Calculations on Mg on In's site next to Mo on In's site in bixbyite In2O3 (Ia-3) (charge +1, spin 1/2, on the In site with 6 O at a mean 2.18 Å and the In site with 6 O at a mean 2.19 Å, about C1 symmetry, nucleus: Mg with 5 O at 2.04 to 2.18 Å, part of the defect, 3.45 Å from the atom with the most spin) with HSE (remark: the isotropic part lacks core polarization) yield a ²⁵Mg A-tensor eigenvalue closest to zero of -0.35 MHz, a ²⁵Mg A-tensor eigenvalue ranked second by absolute value of -0.36 MHz and a ²⁵Mg HFC principal component A$_{ii}$ (largest in magnitude) of -0.70 MHz.

Calculations on the (Mg$_{\mathrm{Hf}}$–W$_{\mathrm{Hf}}$) defect complex in ordered Hf$_{0.5}$Zr$_{0.5}$O$_2$ (Pc) (polar orthorhombic phase, Hf and Zr in alternate (001) planes, charge -1, spin 1/2, about C1 symmetry, nucleus: Mg with 6 O at 2.07 to 2.26 Å, part of the defect, 3.64 Å from the atom with the most spin) with HSE (remark: the isotropic part lacks core polarization) yield a ²⁵Mg A-tensor eigenvalue closest to zero of 0.10 MHz, a ²⁵Mg A-tensor eigenvalue ranked second by absolute value of 0.10 MHz and a ²⁵Mg HFC principal component A$_{ii}$ (largest in magnitude) of -0.19 MHz.

With HSE, we obtain for the (B$_{\mathrm{Mg}}$–B$_{\mathrm{Mg}}$) defect complex in MgO (charge -1, spin 1/2, about C2v symmetry, nucleus: Mg with 6 O at 1.91 to 2.14 Å, 4.4 Å from the atom with the most spin, mean of 2 alike) (remark: the isotropic part lacks core polarization) a ²⁵Mg A-tensor eigenvalue closest to zero of -4.85 MHz, a ²⁵Mg A-tensor eigenvalue ranked second by absolute value of -4.86 MHz and a ²⁵Mg HFC principal component A$_{ii}$ (largest in magnitude) of -6.04 MHz.

With HSE, we obtain for the (C$_{\mathrm{Si}}$–Mg$_{\mathrm{Si}}$) defect complex in 4H-SiC (4H polytype, charge -1, spin 1/2, on the quasi-cubic site of Si and the quasi-cubic site of Si, about C1 symmetry, nucleus: Mg with 4 C at 2.07 to 2.26 Å, part of the defect, 2.26 Å from the atom with the most spin) (remark: the isotropic part lacks core polarization) a ²⁵Mg A-tensor eigenvalue closest to zero of -2.19 MHz, a ²⁵Mg A-tensor eigenvalue ranked second by absolute value of 7.18 MHz and a ²⁵Mg HFC principal component A$_{ii}$ (largest in magnitude) of 7.20 MHz.

Calculations on the (Mg$_{\mathrm{Ga}}$–F$_{\mathrm{i}}$) defect complex in GaN (charge -1, spin 1/2, about Cs symmetry, nucleus: Mg with 1 F at 1.85 Å and 3 N at 2.00 to 2.04 Å, part of the defect, 2.88 Å from the atom with the most spin) with HSE (remark: the isotropic part lacks core polarization) yield a ²⁵Mg A-tensor eigenvalue closest to zero of 0.90 MHz, a ²⁵Mg A-tensor eigenvalue ranked second by absolute value of 1.50 MHz and a ²⁵Mg HFC principal component A$_{ii}$ (largest in magnitude) of 1.54 MHz.